When a (001) film of Pd2Au5Ag2 (about 8 Å thick (on the ordered crystal's own axes), with Cu for the outermost Au) is calculated with HSE06 hybrid DFT, the work function is 4.28 eV.

When sulfur replacing chlorine (site 3 of 3) in a sheet of VNICl$_3$ (16.7% S doping) is calculated with HSE06 hybrid DFT (remark: doubtful), the work function is 6.94 eV.

We ran vdW-DF3-opt2 on the (110) surface of Co2ZnSi in Fm-3m (3.9 Å film) and found that its work function is 5.05 eV.

When silicon replacing phosphorus in a sheet of MgPSe$_3$ (25% Si doping) is calculated with HSE06 hybrid DFT (remark: doubtful), the work function is 6.72 eV.